Simulation summary

Crystal, System, Method, Remark, Result
an adlayer of NH on Si-terminated ZrSi2(021) (axes c < a < b), 0.92 nm² cell, rev-vdW-DF2, not checked against measurements, "E_f per adsorbate at 1.1 nm⁻² (average, referenced to NH3(g) and H2(g)) -1.02 eV; E_f per adsorbate at 4.4 nm⁻² (average, referenced to NH3(g) and H2(g)) -0.80 eV; E_f per adsorbate at 6.6 nm⁻² (average, referenced to NH3(g) and H2(g)) -0.71 eV"
"overlayer of SiCl on the TiSi2(131) slab terminated by both Si and Ti atoms (Strukturbericht C54, bulk axes a < b < c)", slab area 1.11 × 10⁻¹⁴ cm² per cell, optB88-vdW//rev-vdW-DF2, not checked against measurements; at best metastable in rev-vdW-DF2, "ΔEf per adsorbate at θ = 0.9 nm⁻² (ref. SiH4(g), HCl(g), H2(g)) -1.75 eV; ΔEf per adsorbate at θ = 10.9 nm⁻² (ref. SiH4(g), HCl(g), H2(g)) -1.01 eV"
MeCp-covered Ir(211), slab area 1.82 × 10⁻¹⁴ cm² per cell, RPBE//rev-vdW-DF2, not checked against measurements, "E_f per adsorbate at 0.5 nm⁻² (average, referenced to CH4(g) and H2(g)) 5.59 eV; E_f per adsorbate at 1.1 nm⁻² (average, referenced to CH4(g) and H2(g)) 5.64 eV; E_f per adsorbate at 1.6 nm⁻² (average, referenced to CH4(g) and H2(g)) 5.83 eV; E_f per adsorbate at 2.2 nm⁻² (average, referenced to CH4(g) and H2(g)) 5.95 eV; E_f per adsorbate at 2.7 nm⁻² (average, referenced to CH4(g) and H2(g)) 6.64 eV; E_f per adsorbate at 3.3 nm⁻² (average, referenced to CH4(g) and H2(g)) 7.18 eV"
Al/Rh-terminated RhAl(110) with an adlayer of F atoms, slab area 1.01 × 10⁻¹⁴ cm² per cell, r2SCAN+rVV10//rev-vdW-DF2, not checked against measurements; the surface itself rearranges, "average formation energy per adsorbate with respect to F2 gas, 9.9 adsorbates/nm² -3.75 eV"